Calculated properties

Task: estimate the hybrid DFT (HSE06) result for an interstitial O$_2$ molecule in a-InGaO with In:Ga = 1:5 (located by a void, where at net charge 0 it sits as triplet molecular O$_2$, one end forming a 2.55 Å In–O bond and the other O free of metal bonds) (remark: a learned potential made the glass; not checked against measurements, and a related check on crystals missed; one site in one model; includes a lasting rearrangement of the glass).
Answer: (0/2-) charge transition level below the CBM 0.95 eV and (0/1-) charge transition level below the CBM 1.17 eV

Q: What does r2SCAN+rVV10 with HSE06 band edges give for the Ru$_{i}$ defect in GeAsSe (Pnna) (remark: a lower state may be missing; the guest may have taken a host atom's site; less sure for a partly filled d or f shell; a charge may not be stable)?
A: The (2-/3-) charge transition level below the CBM is 0.09 eV.

Task: estimate the HISS result for interstitial H in amorphous In-Sn oxide (In:Sn = 5:1) (155-atom sample no. 3) (remark: a learned potential made the glass; not checked against measurements).
Answer: (+1/-1) transition level below the conduction band minimum (most stable site for each charge state, hydride only for charge -1) -1.05 eV and E$_{CBM}$ − ε(+1/-1), each charge state in its own ground-state site -0.38 eV

Q: What does hybrid DFT (HSE06) give for the Na$_{i}$ defect in B-niobium pentoxide (remark: a lower state may be missing; a less sure level; may be too deep; the host's gap is unsure; this method missed its lab check)?
A: The (1+/0) charge transition level below the CBM is 0.10 eV.

Task: estimate the rev-vdW-DF2 result for Bi on B's site beside a vacancy of N in free-standing monolayer h-BN (remark: the conduction band edge is a weakly bound state; such values missed their lab check).
Answer: (1+/0) charge transition level below the CBM 3.33 eV and (0/1-) charge transition level below the CBM 1.38 eV

Task: estimate the hybrid DFT (HSE06) result for one Cl atom replacing one O atom in a-InGaZnO$_4$ at a reduced density of 5.53 g/cm³ (at the oxygen site with four indium nearest neighbours at 2.14, 2.18, 2.25 and 2.26 Å prior to defect formation) (remark: a learned potential made the glass; not checked against measurements; one site in one model; one of its charges may have a lower form; the ion has left its site, so it's more like an interstitial near a neutral vacancy; in a larger cell the conduction band may take its electrons).
Answer: (1+/1-) charge transition level below the CBM -0.55 eV